{"formula": "ordered Mg0.25Cd0.25Zn0.5O", "sg": "No. 38", "case": "+1.6% uniaxial strain along [010]", "xc": "PBEsol", "frequency of the lowest Γ-point optical mode (negative values denote imaginary frequencies) [cm⁻¹]": 47.08}
{"formula": "ordered Ge0.5Sn0.5S0.75Se0.25", "sg": "No. 8", "xc": "SevenNet-l3i5 (machine-learned potential)", "frequency of the lowest Γ-point optical mode (negative values denote imaginary frequencies) [cm⁻¹]": 51.04}
{"formula": "NTi", "case": "+1% uniaxial strain along [001]", "xc": "PBE", "frequency of the lowest Γ-point optical mode (negative values denote imaginary frequencies) [cm⁻¹]": 477.3}
{"formula": "Co2NiSi6", "sg": "No. 164", "case": "-3.6% biaxial strain in the (0001) plane, other dimensions held", "xc": "GFN1-xTB (tight binding)", "frequency of the lowest Γ-point optical mode (negative values denote imaginary frequencies) [cm⁻¹]": 73.36}
{"formula": "AsKO2", "sg": "No. 166", "xc": "PBEsol", "frequency of the lowest Γ-point optical mode (negative values denote imaginary frequencies) [cm⁻¹]": -221.4}
{"formula": "InO3Sc", "sg": "No. 161", "case": "-3% biaxial strain in the (0001) plane", "xc": "PBE", "frequency of the lowest Γ-point optical mode (negative values denote imaginary frequencies) [cm⁻¹]": 136.7}
{"formula": "tetragonal BaTiO3", "sg": "P4mm", "case": "at 8 GPa", "xc": "PET-OMAD-S+D3(BJ) (machine-learned potential)", "remark": "doubtful", "frequency of the lowest Γ-point optical mode (negative values denote imaginary frequencies) [cm⁻¹]": 95.72}
{"formula": "TiV", "sg": "No. 65", "xc": "SevenNet-l3i5 (machine-learned potential)", "frequency of the lowest Γ-point optical mode (negative values denote imaginary frequencies) [cm⁻¹]": 108.7}
{"formula": "Sc2SeTe2", "sg": "R-3m", "xc": "LDA", "frequency of the lowest Γ-point optical mode (negative values denote imaginary frequencies) [cm⁻¹]": 60.18}
{"formula": "AlLuSn", "sg": "No. 74", "xc": "PET-OMAD-S (machine-learned potential)", "frequency of the lowest Γ-point optical mode (negative values denote imaginary frequencies) [cm⁻¹]": -66.45}
{"formula": "Ga2PSb", "sg": "P3m1", "xc": "PBEsol", "frequency of the lowest Γ-point optical mode (negative values denote imaginary frequencies) [cm⁻¹]": 47.82}
{"formula": "W3MoS6Se2", "sg": "Imm2", "xc": "PET-MAD-S 1.6+D3(BJ) (machine-learned potential)", "frequency of the lowest Γ-point optical mode (negative values denote imaginary frequencies) [cm⁻¹]": 15.35}
{"formula": "ordered Ba0.5Ca0.5FCl", "sg": "No. 99", "case": "+0.8% uniaxial strain along [001]", "xc": "LDA", "frequency of the lowest Γ-point optical mode (negative values denote imaginary frequencies) [cm⁻¹]": 105.7, "orientationally averaged electronic relative permittivity εr,∞": 3.227, "n_avg (long-wavelength limit, mean over directions)": 1.796, "double refraction (ne − no)": -0.022}
{"formula": "Co2IrRuSi8", "sg": "No. 47", "xc": "MACE-MPA-0 (machine-learned potential)", "frequency of the lowest Γ-point optical mode (negative values denote imaginary frequencies) [cm⁻¹]": 61.26}
{"formula": "polar orthorhombic O2Zr", "xc": "PBEsol", "frequency of the lowest Γ-point optical mode (negative values denote imaginary frequencies) [cm⁻¹]": 124.1, "orientationally averaged electronic relative permittivity εr,∞": 5.522, "n_avg (long-wavelength limit, mean over directions)": 2.350, "measured": "O2Zr (phase not stated): electronic permittivity = 4.8 (refractive index squared), refractive index = 2.19"}
{"formula": "Al3As2Sb", "sg": "I-4m2", "case": "+2% biaxial strain in the (001) plane", "xc": "r2SCAN", "frequency of the lowest Γ-point optical mode (negative values denote imaginary frequencies) [cm⁻¹]": 80.19, "orientationally averaged electronic relative permittivity εr,∞": 9.187, "n_avg (long-wavelength limit, mean over directions)": 3.031}